Computed values

HSE06-D3(BJ)//r²SCAN+rVV10 gives the reaction OH* + NH3 → NH2* + H2O (surface group's replacement) on α-cristobalite SiO2(101) with 4.9 single silanols per nm² (1.63 nm² cell) a calculated pre-reaction bandgap of the thin slab with surface states included of 7.75 eV, an energy of the slab's highest occupied state with respect to vacuum prior to reaction of -9.19 eV, a pre-reaction slab LUMO (vs. vacuum) of -1.44 eV, a calculated band gap Eg of the thin slab with surface states at the transition-state geometry of 6.42 eV, a calculated energy gap of the reacted thin slab including surface states once any gaseous product has left of 6.89 eV and a highest occupied orbital energy E_HOMO of the reacted slab (vacuum level at zero, any gaseous product desorbed) of -8.19 eV.
HSE06-D3(BJ)//r²SCAN+rVV10 gives the etch step (*Ge)(*GeH)2Ge• + CH3F(g) → (*Ge)(*GeH)2GeF + CH3(g) (the dangling bond taking F from CH3F) on Ge(110):H (1 H per top Ge) (computational cell spanning 1.36 nm² in the surface plane) (remark: its k-points omit Γ, so the gap may be too wide) a calculated pre-reaction bandgap of the thin slab with surface states of 1.14 eV, an energy of the highest occupied state of the initial slab, referenced to vacuum of -5.04 eV, an E_LUMO (slab, before reaction, vs. vacuum) of -3.90 eV, a calculated energy gap Eg of the thin slab with its surface states at the transition state of 1.12 eV, a calculated thin-slab E_gap incl. surface states after reaction and desorption of any volatile product of 2.48 eV and a top of the slab's occupied states relative to vacuum at the end of the step, with any evolved gas removed of -5.35 eV.
HSE06-D3(BJ)//r²SCAN+rVV10 gives the etch step (*N)3SiF + CH3F(g) → (*N)2SiF2 + *N(CH3) (CH3F breaking the Si-N back bond) on non-crystalline Si3N4 with areal densities of 4.3 fluorine atoms/nm² and 4.3 NH groups/nm² (at the Si atom initially bonded to one F (1.58 Å) and three N (1.73, 1.77, 1.80 Å), 1.80 Å bond cleaved, 1.16 nm² surface cell) (remark: its edge-sharing tetrahedra may be unusually reactive; one patch of a glass that a learned potential made; one site of one small amorphous model; the surface is metastable, as it has a lower form) a calculated Eg of the thin slab with adsorbed products, surface states included of 5.03 eV.